Relaxed structures from a DFT study of Zr on Si's site at the Lomer edge dislocation in Si (Fd-3m)

They can include metastable forms and reference structures, such as a clean host or a free molecule. Learned potentials proposed many of the starting structures, and made any amorphous part.

The defect in the dipole's cell (Si559Zr), relaxed in r2SCAN:
560
Lattice="19.118 -19.3038 -1.9265 19.1181 19.3038 1.9234 0 0 15.3992" pbc="T T T"
Si 19.191 -17.248 -0.002
Si 21.21 -15.868 -0.002
Si 17.38 -15.842 -0.002
Si 15.89 -11.677 -0.002
Si 19.624 -11.74 -0.002
Si 23.466 -11.736 -0.002
Si 12.123 -11.553 -0.003
Si 25.448 -10.375 -0.002
Si 14.048 -10.287 -0.002
Si 17.78 -10.317 -0.002
Si 21.549 -10.347 -0.002
Si 8.278 -6.471 -0.001
Si 12.125 -6.465 -0.001
Si 15.848 -6.284 -0.001
Si 19.545 -6.184 -0.002
Si 23.405 -6.174 -0.002
Si 27.367 -6.056 -0.002
Si 31.279 -6.035 -0.002
Si 10.201 -5.236 -0.001
Si 6.497 -5.02 -0.001
Si 13.91 -5.013 -0.001
Si 17.606 -4.785 -0.002
Si 21.413 -4.799 -0.002
Si 25.314 -4.769 -0.002
Si 33.339 -4.738 -0.002
Si 29.319 -4.578 -0.002
Si 9.025 -1.234 -0.001
Si 11.414 -1.234 0
Si 22.849 -0.968 -0.001
Si 5.415 -0.764 0
Si 1.54 -0.707 0
Si 15.061 -0.719 -0.001
Si 35.902 -0.664 -0.003
Si 26.701 -0.578 -0.003
Si 31.96 -0.545 -0.003
Si 19.191 -0.393 -0.002
Si 18.846 -18.592 1.923
Si 17.572 -14.485 1.923
Si 21.389 -14.497 1.923
Si 19.526 -13.108 1.922
Si 23.392 -13.138 1.922
Si 15.819 -12.991 1.923
Si 10.194 -9.011 1.922
Si 14.056 -8.999 1.921
Si 17.785 -8.978 1.921
Si 21.552 -8.957 1.923
Si 25.452 -8.942 1.923
Si 29.317 -8.934 1.924
Si 8.261 -7.749 1.922
Si 12.128 -7.743 1.922
Si 15.902 -7.607 1.919
Si 19.632 -7.557 1.92
Si 23.474 -7.576 1.923
Si 27.384 -7.497 1.926
Si 10.21 -3.988 1.923
Si 6.596 -3.717 1.922
Si 13.836 -3.703 1.919
Si 17.468 -3.382 1.893
Si 21.24 -3.438 1.934
Si 33.467 -3.34 1.923
Si 29.327 -3.118 1.924
Si 8.521 -2.473 1.92
Si 11.902 -2.473 1.923
Si 4.993 -2.098 1.924
Si 15.441 -2.078 1.912
Si 35.571 -2.018 1.922
Si 19.288 -1.948 1.857
Si 27.08 -1.918 1.934
Si 31.572 -1.895 1.923
Si 7.937 1.896 1.924
Si 12.445 1.897 1.922
Si 3.934 2.021 1.925
Si 16.424 2.035 1.917
Si 24.053 2.038 1.9
Si 34.509 2.102 1.922
Si 27.592 2.461 1.919
Si 30.983 2.482 1.923
Si 10.19 3.108 1.923
Si 6.04 3.341 1.924
Si 14.327 3.353 1.927
Si 22.031 3.43 1.928
Si 25.648 3.688 1.906
Si 32.909 3.725 1.922
Si 29.28 3.985 1.922
Si 8.256 7.479 1.924
Si 12.127 7.483 1.925
Si 16.02 7.59 1.928
Si 19.869 7.571 1.927
Si 23.598 7.613 1.92
Si 27.371 7.741 1.922
Si 10.193 8.922 1.925
Si 14.045 8.947 1.925
Si 17.946 8.965 1.925
Si 21.717 8.987 1.923
Si 25.446 9.002 1.921
Si 29.305 9.009 1.922
Si 23.685 12.997 1.923
Si 16.113 13.141 1.924
Si 19.978 13.113 1.924
Si 18.114 14.501 1.924
Si 21.932 14.49 1.923
Si 25.23 -3.414 1.958
Si 23.16 -2.131 1.981
Si 18.182 3.539 1.978
Si 20.084 2.119 2.084
Si 19.194 -17.248 3.848
Si 21.212 -15.868 3.847
Si 17.385 -15.841 3.848
Si 15.89 -11.677 3.847
Si 19.623 -11.74 3.847
Si 23.465 -11.737 3.848
Si 12.123 -11.553 3.846
Si 25.448 -10.376 3.848
Si 14.048 -10.287 3.845
Si 17.78 -10.316 3.846
Si 21.548 -10.348 3.847
Si 8.277 -6.474 3.848
Si 12.125 -6.466 3.846
Si 15.851 -6.278 3.834
Si 19.534 -6.194 3.848
Si 31.277 -6.032 3.848
Si 10.199 -5.238 3.847
Si 6.498 -5.02 3.847
Si 13.91 -5.012 3.842
Si 17.609 -4.773 3.82
Si 21.404 -4.818 3.849
Si 33.338 -4.737 3.848
Si 9.011 -1.242 3.848
Si 11.393 -1.243 3.849
Si 5.413 -0.765 3.85
Si 14.989 -0.76 3.843
Si 1.539 -0.708 3.85
Si 18.853 -0.713 3.84
Si 22.732 -0.694 3.84
Si 35.9 -0.664 3.847
Si 26.666 -0.555 3.847
Si 31.957 -0.542 3.847
Si 7.548 0.544 3.849
Si 12.849 0.547 3.847
Si 3.604 0.668 3.849
Si 16.79 0.681 3.842
Si 34.091 0.768 3.847
Si 28.113 1.242 3.849
Si 30.495 1.245 3.847
Si 10.189 4.57 3.849
Si 6.165 4.739 3.849
Si 25.584 4.999 3.835
Si 33.008 5.026 3.847
Si 29.301 5.236 3.845
Si 8.228 6.032 3.849
Si 23.659 6.293 3.84
Si 27.371 6.455 3.84
Si 31.224 6.473 3.844
Si 21.724 10.324 3.848
Si 25.454 10.29 3.844
Si 16.035 11.74 3.85
Si 19.879 11.746 3.849
Si 23.614 11.684 3.847
Si 22.123 15.846 3.848
Si 18.295 15.872 3.848
Si 20.312 17.252 3.848
Si 23.405 -6.18 3.852
Si 27.374 -6.066 3.862
Si 25.324 -4.788 3.874
Si 29.318 -4.577 3.851
Si 20.657 0.707 3.893
Si 24.522 0.749 3.85
Si 14.206 4.749 3.854
Si 21.899 4.799 3.856
Si 18.055 4.874 3.894
Si 12.147 6.037 3.852
Si 16.069 6.213 3.87
Si 19.957 6.204 3.852
Si 14.053 10.378 3.851
Si 17.953 10.355 3.85
Si 12.129 11.824 3.851
Si 18.847 -18.592 5.773
Si 17.573 -14.484 5.773
Si 21.39 -14.497 5.772
Si 19.526 -13.107 5.772
Si 23.392 -13.139 5.772
Si 15.821 -12.99 5.773
Si 10.191 -9.017 5.772
Si 14.057 -8.996 5.767
Si 17.78 -8.982 5.772
Si 21.548 -8.959 5.773
Si 25.45 -8.944 5.775
Si 29.318 -8.937 5.778
Si 8.259 -7.752 5.773
Si 12.125 -7.746 5.77
Si 15.903 -7.603 5.761
Si 19.625 -7.563 5.772
Si 23.471 -7.58 5.775
Si 27.386 -7.504 5.782
Si 10.197 -3.993 5.773
Si 6.588 -3.72 5.773
Si 13.812 -3.718 5.772
Si 17.395 -3.456 5.77
Si 21.215 -3.445 5.771
Si 25.171 -3.358 5.773
Si 33.462 -3.338 5.772
Si 29.313 -3.112 5.773
Si 8.51 -2.476 5.772
Si 11.887 -2.479 5.774
Si 4.989 -2.098 5.774
Si 15.408 -2.093 5.77
Si 19.202 -2.05 5.77
Si 23.059 -2.035 5.774
Si 35.568 -2.017 5.772
Si 27.058 -1.902 5.774
Si 31.565 -1.893 5.773
Si 7.939 1.894 5.774
Si 12.451 1.894 5.773
Si 3.936 2.021 5.774
Si 16.448 2.024 5.772
Si 20.305 2.053 5.797
Si 24.101 2.09 5.774
Si 34.516 2.102 5.772
Si 27.619 2.478 5.773
Si 30.995 2.479 5.772
Si 10.194 3.108 5.774
Si 6.042 3.34 5.774
Si 14.342 3.346 5.774
Si 18.281 3.447 5.776
Si 22.114 3.451 5.784
Si 25.693 3.716 5.773
Si 32.917 3.724 5.772
Si 29.307 3.994 5.773
Si 8.256 7.478 5.775
Si 12.127 7.484 5.776
Si 16.017 7.6 5.79
Si 19.877 7.572 5.777
Si 23.602 7.615 5.767
Si 27.37 7.737 5.766
Si 10.192 8.922 5.776
Si 14.041 8.954 5.783
Si 17.95 8.965 5.775
Si 21.722 8.99 5.773
Si 25.449 9.003 5.768
Si 29.304 9.006 5.768
Si 23.687 12.997 5.771
Si 16.113 13.142 5.774
Si 19.979 13.114 5.773
Si 18.114 14.502 5.773
Si 21.932 14.49 5.773
Si 19.194 -17.248 7.698
Si 21.212 -15.867 7.697
Si 17.385 -15.841 7.698
Si 15.888 -11.677 7.698
Si 19.621 -11.74 7.698
Si 23.464 -11.738 7.697
Si 12.128 -11.547 7.7
Si 25.448 -10.379 7.697
Si 14.053 -10.277 7.699
Si 17.777 -10.317 7.698
Si 21.547 -10.35 7.697
Si 8.273 -6.476 7.699
Si 12.117 -6.471 7.698
Si 15.83 -6.306 7.698
Si 19.529 -6.198 7.698
Si 23.396 -6.175 7.697
Si 27.355 -6.046 7.697
Si 31.272 -6.03 7.698
Si 10.194 -5.24 7.699
Si 6.494 -5.021 7.699
Si 13.901 -5.021 7.698
Si 17.582 -4.812 7.698
Si 21.394 -4.812 7.698
Si 25.292 -4.752 7.697
Si 33.335 -4.736 7.697
Si 29.31 -4.573 7.698
Si 9.007 -1.244 7.698
Si 11.389 -1.245 7.699
Si 5.412 -0.765 7.699
Si 14.982 -0.764 7.698
Si 1.539 -0.708 7.699
Si 18.852 -0.711 7.698
Si 22.724 -0.68 7.698
Si 35.901 -0.664 7.697
Si 26.665 -0.55 7.698
Si 31.958 -0.542 7.697
Si 7.547 0.543 7.699
Si 12.846 0.545 7.698
Si 3.603 0.667 7.699
Si 16.788 0.671 7.698
Si 20.661 0.704 7.698
Si 24.529 0.754 7.698
Si 34.093 0.769 7.697
Si 28.117 1.243 7.697
Si 30.499 1.246 7.698
Si 10.193 4.569 7.699
Si 6.167 4.738 7.699
Si 14.216 4.742 7.698
Si 18.105 4.816 7.699
Si 21.922 4.825 7.698
Si 25.602 5.021 7.698
Si 33.011 5.026 7.697
Si 29.311 5.242 7.698
Si 8.23 6.03 7.698
Si 12.154 6.034 7.698
Si 16.1 6.178 7.699
Si 19.97 6.202 7.698
Si 23.677 6.312 7.698
Si 27.386 6.47 7.698
Si 31.231 6.48 7.698
Si 21.726 10.327 7.698
Si 25.453 10.286 7.697
Si 14.047 10.39 7.699
Si 17.956 10.356 7.699
Si 16.036 11.741 7.699
Si 19.88 11.747 7.698
Si 23.617 11.684 7.697
Si 12.124 11.83 7.7
Si 22.119 15.846 7.698
Si 18.292 15.872 7.698
Si 20.309 17.253 7.698
Si 18.846 -18.592 9.623
Si 17.571 -14.484 9.623
Si 21.389 -14.497 9.623
Si 19.525 -13.107 9.623
Si 23.391 -13.139 9.622
Si 15.819 -12.99 9.624
Si 10.195 -9.01 9.626
Si 14.058 -8.995 9.63
Si 17.781 -8.981 9.624
Si 21.549 -8.959 9.622
Si 25.451 -8.944 9.619
Si 29.319 -8.939 9.616
Si 8.261 -7.749 9.627
Si 12.128 -7.741 9.627
Si 15.904 -7.602 9.636
Si 19.626 -7.563 9.624
Si 23.471 -7.58 9.619
Si 27.387 -7.504 9.613
Si 10.197 -3.993 9.624
Si 6.588 -3.72 9.624
Si 13.812 -3.719 9.624
Si 17.395 -3.456 9.626
Si 21.215 -3.445 9.624
Si 25.171 -3.358 9.621
Si 33.462 -3.339 9.622
Si 29.313 -3.112 9.622
Si 8.51 -2.476 9.624
Si 11.887 -2.478 9.624
Si 4.989 -2.098 9.625
Si 15.408 -2.093 9.625
Si 19.202 -2.05 9.625
Si 23.059 -2.036 9.622
Si 35.568 -2.017 9.622
Si 27.058 -1.902 9.621
Si 31.566 -1.893 9.622
Si 7.939 1.894 9.624
Si 12.451 1.894 9.624
Si 3.936 2.021 9.624
Si 16.448 2.024 9.624
Si 20.305 2.053 9.6
Si 24.101 2.089 9.622
Si 34.516 2.102 9.621
Si 27.619 2.478 9.621
Si 30.996 2.479 9.623
Si 10.194 3.108 9.624
Si 6.042 3.34 9.623
Si 14.342 3.346 9.623
Si 18.281 3.446 9.621
Si 22.114 3.451 9.613
Si 25.693 3.716 9.622
Si 32.918 3.725 9.622
Si 29.307 3.994 9.623
Si 8.257 7.476 9.623
Si 12.13 7.48 9.622
Si 16.018 7.599 9.608
Si 19.878 7.573 9.62
Si 23.604 7.616 9.628
Si 27.372 7.738 9.629
Si 10.197 8.915 9.623
Si 14.042 8.952 9.615
Si 17.951 8.965 9.622
Si 21.723 8.99 9.622
Si 25.45 9.004 9.627
Si 29.306 9.009 9.626
Si 23.684 12.996 9.623
Si 16.111 13.143 9.624
Si 19.977 13.114 9.624
Si 18.112 14.502 9.624
Si 21.93 14.49 9.623
Si 19.191 -17.248 11.548
Si 21.209 -15.868 11.547
Si 17.38 -15.841 11.548
Si 15.889 -11.677 11.549
Si 19.623 -11.74 11.548
Si 23.465 -11.737 11.547
Si 25.448 -10.376 11.546
Si 21.548 -10.348 11.548
Si 19.534 -6.193 11.547
Si 23.406 -6.18 11.542
Si 27.375 -6.066 11.532
Si 31.279 -6.035 11.545
Si 21.404 -4.818 11.546
Si 25.324 -4.789 11.52
Si 33.339 -4.738 11.546
Si 29.319 -4.579 11.543
Si 9.011 -1.242 11.549
Si 11.394 -1.243 11.549
Si 5.413 -0.764 11.549
Si 1.539 -0.707 11.549
Si 35.9 -0.664 11.547
Si 26.666 -0.555 11.548
Si 31.957 -0.542 11.547
Si 7.548 0.544 11.549
Si 3.604 0.668 11.549
Si 20.657 0.707 11.503
Si 24.522 0.749 11.546
Si 34.091 0.768 11.546
Si 28.113 1.242 11.545
Si 30.495 1.245 11.548
Si 10.19 4.569 11.549
Si 6.165 4.738 11.549
Si 14.207 4.747 11.545
Si 21.9 4.8 11.54
Si 18.056 4.873 11.504
Si 33.008 5.027 11.547
Si 29.303 5.238 11.549
Si 8.229 6.03 11.549
Si 12.149 6.035 11.547
Si 16.069 6.212 11.528
Si 19.958 6.204 11.545
Si 31.225 6.477 11.548
Si 21.724 10.325 11.548
Si 14.053 10.378 11.546
Si 17.953 10.355 11.547
Si 16.035 11.74 11.548
Si 19.879 11.746 11.548
Si 23.615 11.684 11.549
Si 12.129 11.823 11.546
Si 22.119 15.846 11.548
Si 18.292 15.872 11.549
Si 20.309 17.253 11.548
Si 12.123 -11.553 11.55
Si 14.048 -10.286 11.551
Si 17.78 -10.316 11.55
Si 8.278 -6.471 11.551
Si 12.126 -6.463 11.552
Si 15.852 -6.277 11.563
Si 10.2 -5.235 11.551
Si 6.497 -5.019 11.551
Si 13.911 -5.011 11.556
Si 17.609 -4.773 11.576
Si 14.989 -0.76 11.552
Si 18.853 -0.713 11.556
Si 22.732 -0.694 11.556
Si 12.849 0.547 11.55
Si 16.79 0.681 11.554
Si 25.585 5 11.559
Si 23.66 6.293 11.555
Si 27.372 6.456 11.555
Si 25.454 10.291 11.551
Si 20.085 2.118 13.313
Si 25.23 -3.414 13.436
Si 23.16 -2.131 13.415
Si 18.183 3.538 13.419
Si 18.847 -18.592 13.473
Si 17.571 -14.485 13.473
Si 21.389 -14.497 13.472
Si 19.525 -13.108 13.473
Si 23.391 -13.138 13.472
Si 15.818 -12.991 13.473
Si 10.194 -9.011 13.474
Si 14.057 -8.998 13.474
Si 17.785 -8.978 13.475
Si 21.552 -8.957 13.472
Si 25.452 -8.942 13.471
Si 29.317 -8.935 13.471
Si 8.261 -7.749 13.474
Si 12.128 -7.743 13.474
Si 15.902 -7.607 13.477
Si 19.632 -7.557 13.475
Si 23.474 -7.576 13.471
Si 27.384 -7.498 13.469
Si 10.211 -3.987 13.475
Si 6.596 -3.716 13.476
Si 13.837 -3.701 13.479
Si 17.468 -3.382 13.503
Si 21.24 -3.438 13.461
Si 33.467 -3.341 13.472
Si 29.328 -3.119 13.47
Si 8.521 -2.472 13.477
Si 11.903 -2.472 13.475
Si 4.993 -2.098 13.474
Si 15.441 -2.077 13.484
Si 35.571 -2.018 13.471
Si 19.288 -1.948 13.539
Si 27.081 -1.918 13.461
Si 31.572 -1.896 13.471
Si 7.937 1.895 13.474
Si 12.445 1.896 13.475
Si 3.934 2.021 13.474
Si 16.424 2.034 13.479
Si 24.053 2.039 13.496
Si 34.508 2.103 13.471
Si 27.592 2.462 13.474
Si 30.983 2.483 13.472
Si 10.19 3.108 13.474
Si 6.04 3.341 13.473
Si 14.328 3.352 13.471
Si 22.03 3.431 13.468
Si 25.648 3.688 13.489
Si 32.909 3.725 13.471
Si 29.281 3.987 13.472
Si 8.255 7.478 13.473
Si 12.127 7.483 13.472
Si 16.021 7.59 13.47
Si 19.869 7.571 13.47
Si 23.598 7.613 13.475
Si 27.371 7.741 13.474
Si 10.193 8.922 13.472
Si 14.045 8.947 13.472
Si 17.946 8.965 13.472
Si 21.718 8.987 13.473
Si 25.446 9.002 13.475
Si 29.305 9.009 13.473
Si 23.686 12.998 13.474
Si 16.113 13.141 13.473
Si 19.978 13.113 13.473
Si 18.114 14.501 13.473
Si 21.931 14.49 13.473
Si 7.551 0.544 15.399
Si 12.881 0.554 15.399
Si 3.605 0.668 15.399
Si 16.901 0.707 15.398
Si 24.524 0.652 15.397
Si 34.092 0.767 15.396
Zr 21.354 1.237 15.399
Si 28.122 1.235 15.396
Si 30.503 1.245 15.397
Si 10.188 4.57 15.398
Si 6.165 4.739 15.398
Si 14.204 4.747 15.398
Si 18.073 4.84 15.398
Si 21.883 4.806 15.398
Si 25.587 5.012 15.397
Si 33.007 5.026 15.397
Si 29.299 5.234 15.397
Si 8.228 6.032 15.398
Si 12.147 6.038 15.398
Si 16.081 6.194 15.399
Si 19.947 6.208 15.398
Si 23.656 6.291 15.397
Si 27.375 6.463 15.397
Si 31.221 6.472 15.397
Si 21.722 10.324 15.398
Si 25.453 10.291 15.398
Si 14.053 10.378 15.398
Si 17.953 10.354 15.398
Si 16.035 11.74 15.398
Si 19.878 11.746 15.398
Si 23.614 11.683 15.398
Si 12.129 11.824 15.398
Si 22.122 15.846 15.398
Si 18.294 15.871 15.398
Si 20.312 17.253 15.398
